1. CuInP2S6-type monolayer of CuSbP2Se6, in a form with the mobile ion in the middle plane, moved towards the other metal, on the polar form's lattice: GGA-PBEsol (remark: not checked against measurements) energy relative to the polar form -23.3 meV per 10-atom cell